Computed values

- nickel monoboride in Cmcm, orthorhombic, (100) plane strained biaxially by -3.6%: r2SCAN DOS near E$_{F}$ (about ±0.2 eV) 0.288 states/eV per atom, mean carrier speed at the Fermi energy 4.521 10⁵ m/s, orientationally averaged unscreened plasma frequency 5.070 eV, orientation-averaged ρλ product 10.56 10⁻¹⁶ Ω m², strain energy 31.43 meV/atom, mean biaxial stress (tension positive) -18.95 GPa
- LiTlO$_{2}$ in I4$_{1}$/amd, tetragonal, fixed LiScO$_{2}$ cell: WC DOS near E$_{F}$ (about ±0.2 eV) 0.056 states/eV per atom
- hexagonal close-packed yttrium: AM05 DOS near E$_{F}$ (about ±0.2 eV) 1.927 states/eV per atom, mean carrier speed at the Fermi energy 2.819 10⁵ m/s, orientationally averaged unscreened plasma frequency 4.102 eV, basal-plane Drude plasma energy ħω_p 3.441 eV, unscreened plasma frequency along c 5.176 eV, orientation-averaged ρλ product 10.17 10⁻¹⁶ Ω m²
- SrSi in Cmcm, on the lattice of BaSi: PBE DOS near E$_{F}$ (about ±0.2 eV) 0.401 states/eV per atom
- alpha-lanthanum dicarbide: vdW-DF-cx DOS near E$_{F}$ (about ±0.2 eV) 0.335 states/eV per atom, mean carrier speed at the Fermi energy 7.335 10⁵ m/s
- B19 TiPt, fixed MoPt cell: TPSS DOS near E$_{F}$ (about ±0.2 eV) 0.997 states/eV per atom, mean carrier speed at the Fermi energy 3.345 10⁵ m/s
- TiNbCN in R3m, rhombohedral: r2SCAN DOS near E$_{F}$ (about ±0.2 eV) 0.339 states/eV per atom, mean carrier speed at the Fermi energy 6.405 10⁵ m/s, orientationally averaged unscreened plasma frequency 6.516 eV, basal-plane Drude plasma energy ħω_p 7.162 eV, unscreened plasma frequency along c 4.977 eV, orientation-averaged ρλ product 8.528 10⁻¹⁶ Ω m²
- VIr$_{3}$ in Pm$\bar{3}$m, cubic: optB88-vdW DOS near E$_{F}$ (about ±0.2 eV) 0.564 states/eV per atom, mean carrier speed at the Fermi energy 4.751 10⁵ m/s